{"formula": "Zn15Cu2Zr2", "sg": "R-3m, No. 166", "xc": "r²SCAN", "bulk modulus [GPa]": 116}
{"formula": "ThCaN2", "sg": "I41/amd, No. 141", "xc": "r²SCAN", "bulk modulus [GPa]": 131}
{"formula": "NaPtGa2", "sg": "Cmcm", "xc": "r2SCAN+rVV10", "bulk modulus [GPa]": 65}
{"formula": "Mn13As12O38H14", "sg": "P-1, No. 2", "xc": "r2SCAN+U+rVV10", "bulk modulus [GPa]": 23}
{"formula": "Fe14La2B", "sg": "P42/mnm, No. 136", "xc": "r²SCAN", "bulk modulus [GPa]": 130}
{"formula": "RhPSe", "sg": "P213, No. 198", "xc": "r2SCAN+rVV10", "bulk modulus [GPa]": 165}
{"formula": "CsAsS", "sg": "R-3, No. 148", "xc": "r2SCAN+rVV10", "bulk modulus [GPa]": 15}
{"formula": "Ca4Sn3Te7", "sg": "I4/mmm", "xc": "r2SCAN+rVV10", "bulk modulus [GPa]": 44}
{"formula": "Al2ZrSi", "sg": "I4/mmm, No. 139", "xc": "r²SCAN", "bulk modulus [GPa]": 118}
{"formula": "Ca3TeO6", "sg": "Ia-3", "xc": "r²SCAN", "bulk modulus [GPa]": 115}
{"formula": "Rh5Ge3", "sg": "Pbam, No. 55", "xc": "r²SCAN", "bulk modulus [GPa]": 183}
{"formula": "PdZr8As4Te8", "sg": "R-3m", "xc": "r²SCAN", "bulk modulus [GPa]": 59}
{"formula": "BiTa6O30As5", "sg": "P1, No. 1", "xc": "r2SCAN+rVV10", "bulk modulus [GPa]": 84}
{"formula": "Ba8Ti4O17", "sg": "P1, No. 1", "xc": "r²SCAN", "bulk modulus [GPa]": 64}
{"formula": "ordered V3Ni2Ge0.25Si0.75", "sg": "R-3m, No. 166", "xc": "r²SCAN", "bulk modulus [GPa]": 197}
{"formula": "WNbCsO5F2", "sg": "P1, No. 1", "xc": "r2SCAN+rVV10", "bulk modulus [GPa]": 41}